Simulation summary

## Rb2K2P3 (Cmcm)
r²SCAN+rVV10 results
effective electron mass in the a direction: 0.36 m₀
electron m* (∥ c): 1.1 m₀
electron effective mass along [010]: 24 m₀